Simulation summary

With G0W0 with spin-orbit coupling, we obtain for orthorhombic Be$_2$S$_3$Zn (space group Fdd2) a theoretical energy band gap of 4.72 eV.